{"formula": "amorphous InGaZnO4 quenched at 270 K/ps", "case": "O atom (bonded to 1 In, 1 Ga and 1 Zn at 1.89 to 2.05 Å), defect-free, quenched sample 4", "xc": "r2SCAN with semicore states", "remark": "such values missed their lab check; a learned potential made the glass", "quadrupole coupling C_Q of ¹⁷O [MHz]": -4.16}